Computed values

According to r²SCAN+SOC, the (100) facet of SrAuIn (Pnma) (t_film = 15.3 Å) has a near-Fermi-level density of states (DOS, window half-width ≈ 0.2 eV) of 0.545 states/eV per atom. According to DFT-PBEsol, a substitutional Sn impurity at the Mg site in MgAg4Al2 (R-3m) (site fraction 1/4) has a substitution energy E_sub of 1.24 eV. At the DFT-r2SCAN level, Ag8Si3GeS12 (P1) shows a calculated band gap of 1.66 eV. At the DFT-HSE06 level, Se substituting for In in wurtzite InN (P63mc) (1 in 24) shows a calculated max. energy gap near EF of 0.576 eV and a calculated HOMO-LUMO gap of 0.000 eV. Experiment gives undoped InN (wurtzite, P63mc) a band gap of 0.7 eV (298 K, approximate). According to DFT-HSE06, a substitutional F impurity at the O site in MnPbTeO6 (P312) (x_F = 2.78%) (remark: not the ground state) has a unit-cell parameter a of 5.107 Å, a cell length c of 5.470 Å, an average distance from the dopant site to its 2 nearest neighbors of 2.163 Å and a relative change in mean atomic volume of 0.918 %. According to DFT-HSE06, a neutral Ge-on-As antisite in La2Ni2GeAs (P-6m2) (24-atom simulation cell) has a near-Fermi-level density of states (DOS, window half-width ≈ 0.4 eV) of 0.481 states/eV per atom. At the DFT-HSE06 level, a neutral Se-on-Mg antisite (site 1 of 3) in Mg3S2Se (Cc) (48-site supercell, all Δμ = 0 relative to the elemental phases) shows a formation energy E_f of 4.98 eV. According to r²SCAN+rVV10, a substitutional Pb impurity at the Al site in LuAlO3 (lutetium orthoaluminate) (Imma) (site fraction 1/8) has a total spin magnetic moment of the cell of 1 Bohr magnetons and a highest spin moment of any atom of 0.208 Bohr magnetons. According to vdW-DF-cx, Cr substituting for Mo in MoNiP (Pnma) (1 in 8) has a near-Fermi-level density of states (DOS, window half-width ≈ 0.4 eV) of 0.747 states/eV per atom, a spin polarization around the Fermi energy of 3.73 %, a total spin magnetic moment of the cell of 2.808 Bohr magnetons and a highest spin moment of any atom of 2.233 Bohr magnetons. At the DFT-r2SCAN level, the (0001) facet of Rh2In3 (P-3m1) (t_film = 21.9 Å) shows an electron work function of 4.33 eV. At the DFT-HSE06 level, a neutral interstitial O atom in Ta4NbMo3 (Pmmm) (32-site supercell, all Δμ = 0 relative to the elemental phases) (remark: doubtful: it includes the strain energy of another functional's geometry) shows a formation energy E_f of -2.91 eV. According to vdW-DF2, a substitutional Mn impurity at the Ti site (site 1 of 2) in TaTi3C4 (Cmmm) (site fraction 1/12) (remark: doubtful: it includes the strain energy of another functional's geometry) has a substitution energy E_sub of 2.84 eV.